Calculated properties

1. hexagonal Gd2O3, Bi-for-Gd substitution, site fraction 1/12: DFT (PBEsol) calculated widest band gap in the vicinity of the Fermi level 2.658 eV, calculated energy separation between the highest filled and lowest empty states 2.658 eV [experiment: undoped Gd2O3 (Ia-3): band gap = 5.3 eV (approximate)]